DFT results

Formula & Symmetry & Functional & min. optical phonon freq. at Γ (imag. as negative) [cm^-1] \\
\hline
BiAgSrSe₃ & P2₁/m & PET-MAD-S 1.6 (machine-learned potential) & 33.98 \\
SnMgCs₂Te₄ & I-42m & PET-MAD-S 1.6+D3(BJ) (machine-learned potential) & 43.35 \\
Hf2PdCu2 & P4/mbm & DFT (PBEsol) & 37.38 \\
CoV₁₁ & Immm & DFT (PBEsol) & 144.4 \\
SnV₂O₆ & P-31m & SevenNet-l3i5 (machine-learned potential) & 129.7 \\
Al₄Co₅Cr & P4/mmm & DFT (PBEsol) & 104.4 \\
AlZnCuCa & R3m & PET-OMAD-S (machine-learned potential) & 109.0 \\
Ag₇Pd₂Ba₃ & R-3m & DFT (PBEsol) & 41.72 \\
Ba₂SiO₂S₂ & P2₁/m & MACE-MPA-0+D3(BJ) (machine-learned potential) & 46.01 \\
Sn₄AuPt & P4/mmm & DFT (PBEsol) & 48.21 \\
NbTa₂VC₄ & R3m & DFT (PBEsol) & 93.51 \\
Ni₄Pt₄Co & I4/mmm & EAM (force field) & 81.35 \\
SrSbAsO6 & P312 & MACE-MPA-0 (machine-learned potential) & 118.2 \\
InMg₂N & R-3m & DFT (PBEsol) & 46.09 \\
PtMnGe & P-6m2 & r2SCAN meta-GGA & 86.53 \\
Fr4OCl2 & I4/mmm & PET-MAD-S 1.6 (machine-learned potential) & -29.83 \\
Zn₄VTi & P4/mmm & MACE-MPA-0 (machine-learned potential) & 85.42 \\
Y₄SnC₂Bi & P-6m2 & DFT (PBEsol) & 43.81 \\
Al₂NiIr₂Ru₃ & P4/mmm & SevenNet-0 (machine-learned potential) & 52.42 \\
Sr2Pt4Si3 & I-4m2 & DFT (PBEsol) & 60.58 \\
Ga₂Zn₂Pt₂Sc & R-3m & DFT (PBEsol) & 69.25 \\
Cd₂BaCs₂O₄ & C2/m & SevenNet-l3i5 (machine-learned potential) & 38.92 \\
TaYN₂ & Pnma & PET-MAD-S 1.6 (machine-learned potential) & 99.30 \\
Ga₂CuAuO₄ & P-6m2 & DFT (PBEsol) & 50.13 \\